t-Hf₀.₅Zr₀.₅O₂:Lu (P42/nmc) with 18.8% Lu on the cation sublattice and 4.69% charge-compensating V_O on the O sublattice (cell and ions relaxed to zero stress, single Hf₁₃Zr₁₃Lu₆O₆₁ SQS cell) was studied in GGA-PBEsol (remark: the same calculation in r2SCAN+rVV10 missed its lab check; the polar phase is strongly distorted; nearer to cubic than to tetragonal), where its total energy difference with respect to the polar Pca2_1 polymorph equals -44.1 meV per formula unit.
Within r2SCAN+rVV10, ZrO₂ + 6.25 at.% Sr (cation basis), orthorhombic Pbca, antipolar, with 3.12% of O sites empty to balance the dopant charge (cell and ions relaxed to zero stress, single Zr₃₀Sr₂O₆₂ SQS cell) (remark: not checked against measurements) is found to have a total energy difference with respect to the polar Pca2_1 polymorph of -22.0 meV per formula unit.
Within r²SCAN, O-deficient, N-doped monoclinic Hf₀.₅Zr₀.₅O₂ (P21/c), 3.12% of anion sites holding N and 1.56% of O sites empty for charge neutrality (cell and ions relaxed to zero stress, single Hf₁₆Zr₁₆O₆₁N₂ SQS cell) (remark: not checked against measurements) is found to have a total energy difference with respect to the polar Pca2_1 polymorph of -65.4 meV per formula unit.
Within GGA-PBEsol, Sn-doped t-ZrO₂ (P42/nmc, 6.25% Sn on cation sites) (cell and ions relaxed to zero stress, single Zr₃₀Sn₂O₆₄ SQS cell) (remark: the same calculation in r2SCAN+rVV10 missed its lab check) is found to have a total energy difference with respect to the polar Pca2_1 polymorph of 23.6 meV per formula unit.